First-principles data

formula; symmetry; functional; result
BaHgGe2O6; P21; r2SCAN meta-GGA; "density 5.57 g/cm³; energy above competing phases 62 meV/atom; cohesive energy 4.56 eV/atom"
CoFeNb2; #8; r2SCAN meta-GGA; "density 8.64 g/cm³; energy above competing phases 49 meV/atom; cohesive energy 5.62 eV/atom; states at Fermi level 0.82 per eV per atom"